LaIn6Sn in Cmmm; r2SCAN meta-GGA; colour CIELAB (L*): 91; colour CIELAB (a*): 1; colour CIELAB (b*): 3; colour CIELAB (C*): 3
Rh6In5Al in Cmmm; r2SCAN meta-GGA; colour CIELAB (L*): 75; colour CIELAB (a*): 0.00; colour CIELAB (b*): 6; colour CIELAB (C*): 6